{"compound": "BeNiO4Sc", "space_group": "Pnma", "system": "double counting: following, bands: pbesol, kelvin: 300", "method": "PBEsol+DMFT at 300 K", "magnetic ions' share of the states at the poorer edge of the gap by DMFT, taken as 0 if there is no gap or a wide band sets it [%]": 0.00}
{"compound": "Mn3Mo2Si", "space_group": "P63/mmc", "system": "double counting: fixed, bands: r2scan, kelvin: 600", "method": "r2SCAN+DMFT at 600 K with a fixed double counting", "magnetic ions' share of the states at the poorer edge of the gap by DMFT, taken as 0 if there is no gap or a wide band sets it [%]": 0.00}